DFT results

| compound | symmetry | case | theory | remark | smallest-magnitude principal value of the ²⁹Si hyperfine tensor [MHz] | intermediate-magnitude principal value of the ²⁹Si hyperfine tensor [MHz] | ²⁹Si A-tensor eigenvalue of greatest magnitude [MHz] |
|---|---|---|---|---|---|---|---|
| diamond cubic Si | Fd-3m | Cl on Si's site, charge +2, spin 1/2, about C2v symmetry, nucleus: Si with 4 Si at 2.35 to 2.36 Å, 5.68 Å from the atom with the most spin, mean of 4 alike | HSE06 | the isotropic part lacks core polarization | -12.6 | -12.8 | -15.6 |
| zinc blende Si0.5Ge0.5 | No. 216 | V_Ge-F_i associate, an ordered alloy, charge -2, spin 1/2, about Cs symmetry, nucleus: Si with 4 Ge at 2.39 to 2.41 Å, 2.39 Å from the atom with the most spin, mean of 2 alike | HSE06 | the isotropic part lacks core polarization | -6.20 | -7.42 | -14.1 |
| Si2N2O (disilicon dinitride oxide) | No. 36 | O_N-V_N associate, charge +1, spin 1/2, about C1 symmetry, nucleus: Si with 1 O at 1.62 Å and 3 N at 1.71 to 1.73 Å, 3.0 Å from the atom with the most spin | HSE06 | this charge is never the stable one; the isotropic part lacks core polarization | -17.6 | -17.7 | -22.5 |
| 4H-silicon carbide | No. 186 | W_Si, 4H polytype, charge +1, spin 1/2, on the quasi-cubic site of Si, about Cs symmetry, nucleus: Si with 4 C at 1.87 to 1.90 Å, 3.09 Å from the atom with the most spin | HSE06 | the isotropic part lacks core polarization | -64.6 | -65.3 | -76.7 |
| quartz (silica) | No. 154 | Fe_Si, charge -1, spin 5/2, about C2 symmetry, nucleus: Si with 4 O at 1.58 to 1.63 Å, 3.15 Å from the atom with the most spin, mean of 2 alike | HSE06 | the isotropic part lacks core polarization | -4.99 | -5.30 | -7.31 |
| β-silicon nitride | - | Ge_Si-H_i associate, charge 0, spin 1/2, about Cs symmetry, nucleus: Si with 4 N at 1.71 to 1.77 Å, 2.77 Å from the atom with the most spin, mean of 2 alike | HSE06 | this charge is never the stable one; the isotropic part lacks core polarization | -0.73 | 2.32 | 2.60 |